Computed values

formula & system & theory & remark & Al-O distance at the transition state (a bond that the reaction forms) [Å] & C-Ti distance at the transition state (a bond that the reaction forms) [Å] & Al-C distance at the transition state (a bond that the reaction breaks) [Å] & lower bound on the transition state's imaginary frequency [cm-1] \\
\hline
bare (110) face of rutile TiO$_{2}$ & reaction AlMe3 → AlMe2* + Me* (dissociative adsorption), surface cell area 1.15 nm² & r²SCAN+rVV10 & sensitive to the slab's thickness & 1.92 & 2.39 & 2.08 & 67 \\